## Ca$_2$AsI (P3m1, #156)
LDA results
ΔE$_f$: -1.61 eV/atom